DFT results

compound	symmetry	theory	enthalpy of mixing ΔH_mix from the Pbcn end members SnO2 and HfO2 [meV atom⁻¹]
HfSnO4	Pnc2, no. 30	DFT-HSE06	14.99